the reaction Ru(MeCp)2* → Ru(cyclo[C(CH2)CHCHCHCH])(MeCp)* + H* on Ru(0001) precovered with 1.3 (MeCp) per nm², 1.59 nm² cell by RPBE//rev-vdW-DF2 -> energy of the transition state less that on the clean surface, both relative to the gas 0.54 eV
the reaction Rh(acac)(cod)* → Rh(cod)* + acac* on Rh(111) precovered with 4.5 C2H5 per nm², 1.57 nm² cell, acac: acetylacetonate, cod: 1,5-cyclooctadiene by rev-vdW-DF2 (remark: this method missed its lab check on clean surfaces' barriers; the barrier may be too high, as the path starts above the reactants' lowest state; it binds differently on the clean surface; the clean surface's value is doubtful) -> energy of the transition state less that on the clean surface, both relative to the gas 2.96 eV
the reaction NH3* + F* → NH2* + HF* on Mo(321) precovered with 10.8 F per nm², 1.11 nm² cell by r2SCAN+rVV10//rev-vdW-DF2 (remark: the same calculation in rev-vdW-DF2 missed its lab check on clean surfaces' barriers; it binds differently on the clean surface) -> energy of the transition state less that on the clean surface, both relative to the gas 1.41 eV